Computed values

MoSrO3 (#72)
functional: HSE06
theoretical bandgap energy: 1.2 eV

InCsP2Se7 (#5)
functional: r²SCAN+rVV10
theoretical bandgap energy: 1.7 eV